Simulation summary

Ti2NiAs [P21/m], (100) surface, 9.3 Å film | LDA | electronic DOS in a window of about ±0.2 eV centered on the Fermi energy 1.002 states/eV per atom
TaPt2 [Pnma], (001) surface, 8.5 Å film | mBEEF | electronic DOS in a window of about ±0.2 eV centered on the Fermi energy 0.465 states/eV per atom
Rh$_6$PtGa [C2/m], neutral Pt vacancy, cell size N$_{atoms}$ = 32 | HISS | electronic DOS in a window of about ±0.4 eV centered on the Fermi energy 0.641 states/eV per atom
In5Ga3Te2Se6 [Cm], sheet, 2 layers | rVV10 | energy of cleavage 0.33 J/m²
AuAgIn [I4mm], Mg atom occupying an In lattice site, Mg doping level: 11.1% | PBEsol | electronic DOS in a window of about ±0.4 eV centered on the Fermi energy 0.302 states/eV per atom
ordered Hg$_{0.2}$Zn$_{0.8}$S$_{0.4}$Te$_{0.6}$(010) [Cm], film thickness 6.2 Å | r²SCAN+SOC (remark: doubtful: it includes the strain energy of another functional's geometry) | surface energy σ 0.30 J/m²
ordered Hg$_{0.8}$Mg$_{0.1}$Cd$_{0.1}$Se$_{0.8}$Te$_{0.2}$ [C2] | SOGGA11 | formation enthalpy -0.37 eV per atom
Co$_3$Ga [Fm-3m], Ir atom occupying a Co lattice site (next to 8 Co), 1-in-24 replacement | PBEsol | electronic DOS in a window of about ±0.4 eV centered on the Fermi energy 1.194 states/eV per atom | spin polarization near the Fermi level -63.47 % | maximum local spin moment 1.683 Bohr magnetons